Compound & Symmetry & Case & Functional & Result \\
\hline
Ta & Im-3m & Mn substituting for Ta, 3.12% Mn & PBE & lattice constant a 3.303 Å; mean distance from the doped site to its 8 nearest neighbours 2.767 Å; change in volume per atom -1.152 % \\
monoclinic ZnCdSe₂(010) surface & Cm, No. 8 & film thickness 10.3 Å & SevenNet-0 (machine-learned potential) & surface energy 0.25 J/m² \\
monoclinic SnInAu(001) surface & C2/m, No. 12 & film thickness 11.6 Å & PBE & surface energy 0.34 J/m² \\
hexagonal SnC & P6₃mc, No. 186 & neutral C self-interstitial, Sn-rich limit, 36-atom supercell & PBEsol & defect formation energy 3.33 eV \\
Si3Ge & P-4m2 & - & GFN1-xTB (tight binding) & volume 22.6 Å³ per atom \\
rhombohedral Sr₄Ba & R-3m, No. 166 & neutral vacant Sr site (next to 12 Sr), 35-atom host supercell & LAK & density of states within about 0.4 eV of the Fermi level 1.227 states/eV per atom \\
orthorhombic GeSiO₄ & Pmn2₁, No. 31 & - & r2SCAN & calculated band gap 3.68 eV \\
L12 PdFe₃(111) surface & - & film thickness 4.3 Å & EAM (force field) & surface energy 1.44 J/m² \\